Simulation summary

According to transition-state theory with Eckart tunneling on ωB97M-V//ωB97X-D3(BJ), the gas-phase oxidative addition Pt(acac)2 + HCl → PtH(acac)2Cl (acac: acetylacetonate) (remark: this method missed its lab check on rates; a far lower saddle may exist; may be far slower at low pressure) has a log10 of the reaction probability per collision (400 °C, high-pressure limit) of -25.9. According to PBEsol ΔSCF on r2SCAN+rVV10 geometries, a Si atom (bonded to 2 H and 2 Cl, and to O of the surface) of intact adsorbed SiH2Cl2 on AlN(0001) with OH (θ = 3/4) and H2O (θ = 1/4) coadsorbed on separate top-layer Al atoms (1.00 nm⁻² coverage) (remark: its lab check passed, but had no case like this; the slab has an unscreened polarization field; the surface is metastable, as it has a lower form; the slab's own field lowers the top's lines by roughly 0.55 eV against the substrate's; at best metastable, as a reacted form is lower; a bond of the surface opens) has a core-level Si 2p3/2 binding energy (from the vacuum level of the adsorbate-free surface, calibrated to one measured line) of 106.24 eV. According to HSE06 ΔSCF on r2SCAN geometries, a Ga atom (neighbours O at 1.87, 1.89 and 1.94 Å; H at 1.54 Å; nearest metal Ga at 3.04 Å; 1.54 Å from the defect) at an O vacancy with one H 2.0 Å away (charge -1; as H on metal; the missing O was bonded to 3 Ga; the metals nearest to the vacant site are Ga at 1.2 Å, Ga at 1.5 Å, Ga at 2.9 Å, Ga at 3.3 Å and Ga at 3.5 Å) in gallium zinc oxide (amorphous, 5 Ga per 1 Zn) (remark: not checked against measurements; a learned potential made the glass; metals trap two of the electrons; includes a lasting rearrangement of the glass; without the cell's charged background, about 0.2 eV higher per unit of positive charge) has a core-level Ga 2p binding-energy shift (relative to its element's mean in the defect-free film) of -0.09 eV. At the DFT-PBEsol level, the band of the bend of NH bonded to Hf and N (mixed with the rock of CH3 bonded to N; the higher in wavenumber of 2 such; one mode per cell) at the reacting site after the step O-HfCl3* + Me2NNH2 → O-HfCl2(NHNMe2)* + HCl (earlier: HfCl4 binds at O-H and loses Cl as HCl) on α-cristobalite SiO2(101) with 4.9 single silanols per nm² (1.6 nm² cell) (remark: not checked against measurements; the product may have lower forms; rough, from few k-points) shows an infrared intensity (per cell, summed over both in-plane directions) of 6.2 km/mol. According to rev-vdW-DF2, Sc-terminated ScSi(010) with one Si atom 0.4 Å below the surface replaced by Ge (axis convention c < a < b) (remark: this method missed its lab check on pure metals; run without spin, though it may be magnetic) has a substitution energy (Ge taken from solid Ge, Si returned to solid Si) of -0.13 eV. At the binary-encounter-Bethe (BEB) theory on G0W0 levels//ωB97X-D3(BJ) level, gaseous GeHEt (name: ethylhydridogermanium) (remark: not checked against measurements) shows a total electron-impact ionization cross section at 10 eV of 0.358 Å², a total electron-impact ionization cross section at 12 eV of 1.08 Å², a total electron-impact ionization cross section at 15 eV of 2.46 Å², a total electron-impact ionization cross section at 20 eV of 5.04 Å², a total electron-impact ionization cross section at 30 eV of 8.40 Å² and a total electron-impact ionization cross section at 50 eV of 10.6 Å². According to optB88-vdW//rev-vdW-DF2, the loss of one Cl atom from adsorbed MoCl5 to the Mo(110) surface, leaving MoCl4* and Cl*, at a CO precoverage of 5.3 per nm² (simulation cell of 1.12 nm² in the surface plane) (remark: the same calculation in rev-vdW-DF2 missed its lab check on clean surfaces' barriers; the clean surface's value is doubtful) has an energy of the transition state less that on the clean surface, both relative to the gas of 0.66 eV. At the r2SCAN+rVV10 on rescaled rev-vdW-DF2 geometries level, C(ads) on the Ti (0001) facet (lowest-energy site at a coverage of 1.9 C/nm²) (remark: the same calculation in rev-vdW-DF2 missed its lab check on pure metals; magnetic, but relaxed without spin) shows an adsorption energy (C taken from gaseous CH4 minus 2 H2, negative if exothermic) of 0.33 eV. At the PBEsol on rescaled r2SCAN geometries level, a free-standing (001) slab, 3.66 nm thick, of Al3Zr (zirconium trialuminide) (I4/mmm) (D0₂₃, 25 layers, double-sided Al termination with the cleavage plane 2.14 Å above the next Al/Zr layer, 300 K, conduction along [010]) (remark: not checked against measurements) shows a ballistic conductance per width (Fermi level shifted by -0.2 eV) of 19.1 G₀/nm, a ballistic conductance per width (Fermi level shifted by -0.1 eV) of 20.2 G₀/nm, a ballistic conductance per width (Fermi level shifted by +0.1 eV) of 21.6 G₀/nm and a ballistic conductance per width (Fermi level shifted by +0.2 eV) of 23.6 G₀/nm. According to RPBE, the Al_Ni substitutional defect at the coincidence interface of NiSi2(111) terminated by Si and TiN(111) terminated by Ti (1 solute per 0.88 nm², 7:12 surface unit cell match, twist angle 10.9°, TiN strain -2.8% and -2.8%) (remark: the same calculation in r2SCAN missed its lab check; an idealized interface, with no sites tried inside the TiN; the conductor would break within itself first) has a Rice-Wang change in the work of separation per solute atom (negative if embrittling) (solute on the TiN fracture surface) of 0.66 eV. According to hybrid DFT (HSE06), Hf on La's site next to Y on La's site in hexagonal La2O3 (P-3m1) (in its lowest form at each charge) (remark: the supercell may bias an open shell's anisotropy; its two charges lie on unlike sites or axes; a charge isn't stable at this strain; not checked against measurements) has a transition level above the valence band top at +2% biaxial strain in the (001) plane (+1/0) of 4.739 eV. At the r2SCAN ΔSCF on r2SCAN+rVV10 geometries level, an F atom (bonded to Si of the surface; F-surface Si 1.64 Å) of reacted XeF2 (split into Xe (with no bond to the surface) and 2 × F (on Si)) on fully Cl-covered Si(111) (one terminal Cl per top Si) (0.87 nm⁻² coverage) (remark: its lab check passed, but had no case like this; other products may be lower) shows a core-level F 1s binding energy (from the vacuum level of the adsorbate-free surface, calibrated to one measured line) of 691.60 eV. According to HSE06 on r2SCAN geometries, an In atom (bonded to 5 O; 2.75 Å from the defect) at an O vacancy (charge +2; the missing O was bonded to 3 In and 1 Zn; nearest metals In at 2.2 Å, In at 2.4 Å, Zn at 2.7 Å, In at 2.7 Å and Zn at 2.9 Å) in amorphous In-Ga-Zn oxide (In:Ga:Zn = 3:1:1) (remark: such values missed their lab check, which had only other elements; a learned potential made the glass) has a quadrupole coupling C_Q of ¹¹⁵In of -289 MHz. At the DFT (r2SCAN) level, an In atom (bonded to 6 O; 3.10 Å from the defect) at an O vacancy (charge +2; the missing O was bonded to 1 In and 3 Zn; nearest metals Zn at 1.9 Å, Zn at 2.1 Å, In at 2.5 Å, Zn at 2.6 Å and Zn at 3.1 Å) in amorphous In-Ga-Zn oxide (In:Ga:Zn = 2:1:3) (remark: such values missed their lab check, which had only other elements; a learned potential made the glass) shows a quadrupole coupling C_Q of ¹¹⁵In of 142 MHz and a field-gradient asymmetry η of 0.30. At the DFT-PBEsol level, GaAs (F-43m) (in shear on (111) along [1-10], other stresses relaxed) (remark: not checked against measurements) shows an engineering shear strain at the peak stress of 28 %. According to DFT (r2SCAN), a Zn atom (bonded to 4 O; 3.10 Å from the defect) at two interstitial H from a split H2 (charge 0; as one H on metal and a hydroxyl; the metals nearest to either H are Zn at 1.6 Å, Zn at 1.7 Å, Zn at 2.5 Å, Zn at 2.5 Å and In at 2.7 Å) in amorphous In-Zn oxide (In:Zn = 1:3) (remark: not checked against measurements; a learned potential made the glass; includes a lasting rearrangement of the glass; with the core hole its sign may differ) has an initial-state Zn 1s binding-energy shift (relative to its element's mean in the defect-free film) of 0.16 eV and an initial-state Zn 1s binding-energy shift (relative to the same atom without the defect) of -0.19 eV.